ωB97M-V//ωB97X-D3(BJ) run on the gas-phase dissociative electron attachment e⁻ + AlH3(PMe3) → AlH2(PMe3)⁻ + H (remark: not checked against measurements) finished: Eth (thermochemical, 0 K) = 3.07 eV
B2GP-PLYP-D3(BJ)//ωB97X-D3(BJ) run on gas-phase dissociative electron attachment e⁻ + ZrCpF3 → ZrCpF2 + F⁻ (remark: not checked against measurements) finished: Eth (thermochemical, 0 K) = 3.09 eV
ωB97M-V//ωB97X-D3(BJ) run on gas-phase dissociative ionization e⁻ + GaF3(OMe2) → GaF2(OMe2) + F⁺ + 2 e⁻ (remark: not checked against measurements) finished: Eth (thermochemical, 0 K) = 22.97 eV
ωB97M-V//ωB97X-D3(BJ) run on the gas-phase dissociative electron attachment e⁻ + SiClBr3 → SiBr3⁻ + Cl (remark: not checked against measurements) finished: Eth (thermochemical, 0 K) = 1.35 eV
PBE0-D3(BJ)//ωB97X-D3(BJ) run on the gas-phase ion-pair formation e⁻ + Hf(OiPr)3 → Hf(OiPr)2⁺ + OiPr⁻ + e⁻ (remark: not checked against measurements) finished: Eth (thermochemical, 0 K) = 9.09 eV
PBE0-D3(BJ)//ωB97X-D3(BJ) run on gas-phase dissociative ionization e⁻ + AlBr3(thf) → AlBr3 + THF⁺ + 2 e⁻, thf: tetrahydrofuran (remark: not checked against measurements) finished: Eth (thermochemical, 0 K) = 10.57 eV
PBE0-D3(BJ)//ωB97X-D3(BJ) run on the gas-phase dissociative ionization e⁻ + SiH(NsBu2) → SiH⁺ + NsBu2 + 2 e⁻ (remark: not checked against measurements) finished: Eth (thermochemical, 0 K) = 11.94 eV
PBE0-D3(BJ)//ωB97X-D3(BJ) run on gas-phase reaction e + WO(OH) → W(OH) + O⁺ + 2e (remark: not checked against measurements; a ground state's spin is unsure) finished: Eth (thermochemical, 0 K) = 21.55 eV
r2SCAN-D4//ωB97X-D3(BJ) run on the gas-phase dissociative ionization e⁻ + SnCl3(OPh) → SnCl2(OPh)⁺ (rearranged) + Cl + 2 e⁻ (remark: not checked against measurements) finished: Eth (thermochemical, 0 K) = 10.93 eV
r2SCAN-D4//ωB97X-D3(BJ) run on gas-phase dissociative ionization e⁻ + Al(iBu)Cl2 → AlCl2⁺ + iBu + 2 e⁻ (remark: not checked against measurements) finished: Eth (thermochemical, 0 K) = 11.07 eV
CCSD(T)//ωB97X-D3(BJ) run on the gas-phase dissociative ionization e⁻ + BH → B⁺ + H + 2 e⁻ (remark: not checked against measurements) finished: Eth (thermochemical, 0 K) = 11.73 eV
PBE0-D3(BJ)//ωB97X-D3(BJ) run on Br⁻ formation from gas-phase CaBr by electron attachment with loss of atomic Ca (remark: not checked against measurements) finished: Eth (thermochemical, 0 K) = 0.43 eV
r2SCAN-D4//ωB97X-D3(BJ) run on the gas-phase dissociative ionization e⁻ + tmeda → CH3NCH2CH2N(CH3)2⁺ (rearranged) + CH3 + 2 e⁻, parent molecule: tetramethylethylenediamine finished: Eth (thermochemical, 0 K) = 7.87 eV
ωB97M-V//ωB97X-D3(BJ) run on gas-phase dissociative electron attachment e⁻ + SbCl2(OEt) → SbCl(OEt)⁻ + Cl (remark: not checked against measurements) finished: Eth (thermochemical, 0 K) = 2.01 eV
r2SCAN-D4//ωB97X-D3(BJ) run on gas-phase ion-pair formation e⁻ + AlMe2(dmae) → AlMe2⁻ + dmae⁺ (rearranged) + e⁻, dmae: 2-dimethylaminoethoxo (remark: not checked against measurements) finished: Eth (thermochemical, 0 K) = 9.93 eV
CCSD(T)//ωB97X-D3(BJ) run on gas-phase dissociative ionization e⁻ + InCpMe → InMe⁺ + Cp + 2 e⁻ (remark: not checked against measurements) finished: Eth (thermochemical, 0 K) = 8.61 eV
CCSD(T)//ωB97X-D3(BJ) run on LuO⁻ + Cl dissociation channel of electron attachment to an isolated LuOCl molecule (remark: not checked against measurements) finished: Eth (thermochemical, 0 K) = 2.77 eV
CCSD(T)//ωB97X-D3(BJ) run on gas-phase ion-pair formation e⁻ + MeSO3H → SO2(OH)⁻ + CH3⁺ + e⁻, parent molecule: methanesulfonic acid (remark: not checked against measurements) finished: Eth (thermochemical, 0 K) = 9.84 eV
ωB97M-V//ωB97X-D3(BJ) run on the gas-phase dissociative ionization e⁻ + VOBr2 → VBr2⁺ + O + 2 e⁻ (remark: not checked against measurements; unsure, as CCSD(T) disagrees) finished: Eth (thermochemical, 0 K) = 14.46 eV
ωB97M-V//ωB97X-D3(BJ) run on electron-induced ion-pair dissociation of gaseous Ta(SH)3 into SH⁻ and rearranged Ta(SH)2⁺ (remark: not checked against measurements; a ground state's spin is unsure; the neutral has a lower form) finished: Eth (thermochemical, 0 K) = 7.96 eV
ωB97M-V//ωB97X-D3(BJ) run on gas-phase dissociative ionization e⁻ + ZnCl2(thf) → ZnCl(thf) + Cl⁺ + 2 e⁻, thf: tetrahydrofuran (remark: not checked against measurements) finished: Eth (thermochemical, 0 K) = 17.65 eV
CCSD(T)//ωB97X-D3(BJ) run on the gas-phase dissociative ionization e⁻ + Al(OMe)2 → Al(OMe) + OCH3⁺ (rearranged) + 2 e⁻ (remark: not checked against measurements) finished: Eth (thermochemical, 0 K) = 9.88 eV
B2GP-PLYP-D3(BJ)//ωB97X-D3(BJ) run on the gas-phase dissociative ionization e⁻ + Ir(C5Me5)(C2H4) → Ir(C5Me5)⁺ + C2H4 + 2 e⁻ (remark: not checked against measurements) finished: Eth (thermochemical, 0 K) = 8.77 eV
ωB97M-V//ωB97X-D3(BJ) run on reaction Co(CO)2(NO)(N2)(g) + e⁻ → Co(CO)(NO)(N2)⁻(g) + CO⁺(g) + e⁻ (remark: not checked against measurements; the double hybrid and the other functionals disagree; spin-contaminated) finished: Eth (thermochemical, 0 K) = 14.17 eV